At the r2SCAN with HSE06 band edges level, Pb on Bi's site in Bi3ScO6 in R-3 (in the growth that favours it most) shows a formation energy with Fermi level at valence band top (charge +1) of -0.35 eV.
At the r2SCAN with HSE06 band edges level, aluminum replacing hafnium in As2HfO7 in P2_1/c, #14 (in the growth that favours it most) (remark: further charges may be stable) shows a formation energy with Fermi level at valence band top (charge 0) of 1.89 eV and a formation energy with Fermi level at valence band top (charge -1) of 3.76 eV.